Calculated properties

Compound, Symmetry, Case, Functional, Remark, Surface energy per unit area [J/m²]
RhAsP, P21/c, "(100) surface, 10.9 Å film", SCAN+rVV10, doubtful: it includes the strain energy of another functional's geometry, 1.34